Crystal	Space group	Case	Theory	Remark	Result
CoNi2Zn	I4/mmm	Pt substituting for Co, 1 in 8	GGA-PBEsol	-	near-Fermi-level density of states (DOS, window half-width ≈ 0.4 eV) 1.085 states/eV per atom; DOS spin polarization near EF -55.05 %; maximum local spin moment 1.558 Bohr magnetons
CuPt5Co4	P4/mmm	Fe-on-Co substitution (Fe_Co) (site 2 of 2), with 12.5% iron	GGA-PBEsol	-	near-Fermi-level density of states (DOS, window half-width ≈ 0.4 eV) 1.007 states/eV per atom; DOS spin polarization near EF -44.99 %; net spin magnetization integrated over the cell 19.18 Bohr magnetons; maximum local spin moment 2.995 Bohr magnetons
Ga3CuPd4Ce2	P-4m2	-	GGA-PBEsol	-	near-Fermi-level density of states (DOS, window half-width ≈ 0.4 eV) 1.947 states/eV per atom; DOS spin polarization near EF 43.70 %; maximum local spin moment 0.595 Bohr magnetons
MnMoV2	Pmma	-	LDA	-	near-Fermi-level density of states (DOS, window half-width ≈ 0.4 eV) 0.649 states/eV per atom
AuNaGe	Imm2	-	rev-vdW-DF2	-	near-Fermi-level density of states (DOS, window half-width ≈ 0.4 eV) 0.302 states/eV per atom
Ag3La5	P4/mmm	Sr-on-La substitution (Sr_La) (next to 8 Ag and 6 La), substitution level 1/20	OFR2	-	near-Fermi-level density of states (DOS, window half-width ≈ 0.4 eV) 1.180 states/eV per atom
WTi3O8	P2/m	neutral W-on-Ti antisite (site 1 of 2), 24-atom cell	r²SCAN	doubtful: the cells may differ in a second way, such as a distortion that only some of them made, so their differences needn't come from the stated change	near-Fermi-level density of states (DOS, window half-width ≈ 0.4 eV) 0.367 states/eV per atom
Ba2CuO3	Immm	P substituting for Cu, 20% P	rVV10	doubtful: the average over energy may be far from the value at the Fermi level itself, and can even change the other way	near-Fermi-level density of states (DOS, window half-width ≈ 0.4 eV) 0.133 states/eV per atom